At the LDA level, Ta3Ti3WIr5 (space group Cmm2) (1 + 1 superlattice) shows an electronic density of states near the Fermi level (within about 0.4 eV) of 0.689 states/eV per atom.
At the BEEF-vdW level, TiNbMoCu (space group Pmmm) (1 + 1 superlattice) shows an electronic density of states near the Fermi level (within about 0.4 eV) of 0.912 states/eV per atom.
According to r2SCAN, La4MgAgPb2 (space group P4/mmm) (1 + 1 superlattice) has an electronic density of states near the Fermi level (within about 0.4 eV) of 0.822 states/eV per atom.
According to vdW-DF3-opt2, MnCoN2 (space group P-4m2) (2 + 2 superlattice) has an electronic density of states near the Fermi level (within about 0.4 eV) of 0.760 states/eV per atom.